| compound | symmetry | theory | bulk over shear modulus | longitudinal sound speed [km/s] | transverse sound speed [km/s] | mean sound speed [km/s] | Debye temperature [K] | minimum lattice thermal conductivity [W/(m K)] |
|---|---|---|---|---|---|---|---|---|
| Fe₂Ba₂O₅ | P4/mmm | r2SCAN+U | 2.14 | 5.83 | 3.13 | 3.50 | 429 | 1.1 |